Task: estimate the DD-RSH-CAM result for a lead dopant on a zinc site (Pb_Zn) in zincblende ZnTe.
Answer: distance from the Pb atom to its nearest neighbour, Te (charge -1) 2.96 Å, displacement of the Pb atom from the lattice site (charge -1) 1.28 Å, distance from the Pb atom to its nearest neighbour, Zn (charge -2) 2.69 Å and displacement of the Pb atom from the lattice site (charge -2) 1.47 Å